First-principles data

a-InGaZnO (In:Ga:Zn = 1:3:6), Zn atom (bonded to 3 O and 1 H; to 4 O without the defect; 1.76 Å from the defect) at an O vacancy holding two H (charge 0; as two H on metals; the missing O was bonded to 1 Ga and 3 Zn; nearest metals Ga at 1.6 Å, Zn at 2.1 Å, Zn at 2.2 Å, Zn at 2.7 Å and Zn at 3.4 Å)
functional: r²SCAN
remark: not checked against measurements; a learned potential made the glass; with the core hole its sign may differ
initial-state Zn 1s core-level binding energy shift relative to the Zn average in the defect-free film: 0.68 eV
initial-state Zn 1s core-level binding energy shift relative to the same atom in the defect-free structure: 0.65 eV